DFT results

According to r2SCAN+rVV10, NH2 adsorbed on bare monoclinic ZrO2(001) (coverage 0.93 per nm², intact) (remark: the surface is metastable, as it has a lower form) has a shortest N(adsorbate)-Zr(surface) bond length of 2.37 Å and a largest N-H bond length change upon adsorption of -0.011 Å.